Calculated properties

Si (Fd-3m) with Cd on 1.56% of the Si sites (7.7×10²⁰ cm⁻³), periodic array of neutral dopants, at the undoped r2SCAN lattice | r2SCAN meta-GGA (remark: not checked against measurements) | calculated change in the band gap from the dopants' lattice strain alone: 0.013 eV
heavily doped AlP (F-43m) with 1.56% substitution of P by Si ([Si] = 3.8×10²⁰ cm⁻³), periodic array of neutral dopants, at the undoped r2SCAN lattice, site symmetry -43m | r2SCAN meta-GGA (remark: not checked against measurements; another form is close in energy, and other methods may prefer it) | calculated change in the band gap from the dopants' lattice strain alone: 0.004 eV
diamond (Fd-3m) with Bi_C defects at a concentration of 1.4×10²¹ cm⁻³ (site fraction 0.781%), periodic array of neutral dopants, at the undoped r2SCAN lattice | r2SCAN meta-GGA (remark: not checked against measurements) | calculated change in the band gap from the dopants' lattice strain alone: -0.067 eV